crystal & space group & theory & remark & energy of formation [eV/atom] \\
\hline
Pd2Ga2Al & P-3m1 & HSE & doubtful: it includes the strain energy of another functional's geometry & -0.77 \\
La2AuAl6Ge4 & R-3m & GGA-PBEsol & - & -0.49 \\
Pt$_5$S$_4$Se$_6$ & No. 156 & PET-MAD-S 1.6+D3(BJ) (machine-learned potential) & - & -0.48 \\
In6AlAs6Sb & R3m & optB88-vdW & doubtful: it includes the strain energy of another functional's geometry & -0.20 \\
K2SnF6 & P-3m1 & SevenNet-l3i5 (machine-learned potential) & - & -2.79 \\
Mg2Cd3ZnTe6 & Cm & r²SCAN & - & -0.72 \\
Pb$_3$SnS$_4$ & No. 11 & HSE & - & -0.52 \\
InGaF$_6$ & No. 148 & r²SCAN & - & -2.86 \\
PtAg2Hg2Cu3 & Pmmm & HSE & doubtful: it includes the strain energy of another functional's geometry & -0.01 \\
V$_2$OF$_4$ & No. 15 & r²SCAN & - & -3.10 \\
Mg$_2$HgZnS$_4$ & No. 121 & HSE & - & -1.09 \\
Sc$_3$Pd$_2$ & No. 127 & GGA-PBEsol & - & -0.70 \\
Pd$_7$CuP$_2$ & No. 139 & HSE & doubtful: it includes the strain energy of another functional's geometry & -0.50 \\
Cs2ZnCl5 & P4/mmm & GGA-PBEsol & - & -1.40 \\
Ca$_2$AlGeAs & No. 11 & r²SCAN+rVV10 & - & -0.90 \\
Tl$_2$InWO$_3$F$_3$ & No. 146 & rSCAN & doubtful: it includes the strain energy of another functional's geometry & -2.04 \\